[HSE06] TbAgTe₂ (P-42₁m, no. 113), (1 0 0) surface plane, slab thickness = 13.9 Å (remark: not the ground state): ionization energy = 5.76 eV
[r²SCAN] Zr₄C₂SbS (P-6m2, no. 187), (11-20) surface plane, slab thickness = 6.8 Å: calculated VBM–CBM gap = 0.00 eV
[HSE06] CoNi2Ga6 (P-3m1), (10-10) surface, 6.9 Å film (remark: doubtful): density of electronic states g(E) within roughly 0.2 eV on either side of the Fermi level = 0.387 states/eV per atom
[HSE06] RbK₃Na₂As₂ (P3m1, no. 156), neutral sodium on the potassium site (next to 4 As, 4 K and 3 Na), 32-atom supercell: calculated largest spacing between adjacent energy levels near the Fermi level = 0.669 eV, calculated HOMO-LUMO gap = 0.669 eV
[HSE06] Ba4Si5Ge3 (R3): heat of formation = -0.43 eV/atom
[r²SCAN+rVV10+SOC] Ti₈C₃N₂ (C2/m, no. 12), bismuth on the titanium site (next to 3 C and 1 N), 1 of 16 replaced: density of electronic states g(E) within roughly 0.4 eV on either side of the Fermi level = 0.512 states/eV per atom
[PBEsol] BaPtIn₂ (Cmcm, no. 63), (1 1 0) surface plane, slab thickness = 8.4 Å: calculated VBM–CBM gap = 0.00 eV
[r²SCAN] PuSb (Fm-3m), (001) surface, 6.2 Å film: surface energy σ = 0.51 J/m^2
[PET-MAD-S 1.6 (machine-learned potential)] BaCu₂Al (Pmmn, no. 59), (0 1 0) surface plane, slab thickness = 6.9 Å: surface energy σ = 0.98 J/m^2
[MACE-MPA-0 (machine-learned potential)] InAl₃P₂As₂ (Cm, no. 8), oxygen on the phosphorus site (next to 3 Al and 1 In), 1 of 8 replaced: ΔE_sub = -2.20 eV
[HSE06] GdCu₂Ge₂ (I4/mmm, no. 139), (1 0 0) surface plane, slab thickness = 8.1 Å (remark: doubtful: it includes the strain energy of another functional's geometry): surface energy σ = 1.54 J/m^2
[HISS] CsAcS₂ (R3m, no. 160): calculated largest spacing between adjacent energy levels near the Fermi level = 4.137 eV, calculated HOMO-LUMO gap = 4.137 eV
[r²SCAN] Y₄C₂Te (P2₁/m, no. 11), iodine on the tellurium site, 1 of 4 replaced: ΔE_sub = 1.19 eV
[HSE06] IrSn₂ (Fm-3m, no. 225), scandium on the iridium site, 1 of 8 replaced: density of electronic states g(E) within roughly 0.4 eV on either side of the Fermi level = 0.355 states/eV per atom
[PET-OMat-S (machine-learned potential)] Ga₂Al₃As₃Sb₂ (Imm2, no. 44), (1 0 0) surface plane, slab thickness = 8.3 Å: surface energy σ = 0.55 J/m^2
[MACE-MPA-0 (machine-learned potential)] NiCu₃ (Pmmn, no. 59): volume = 11.7 Å³/atom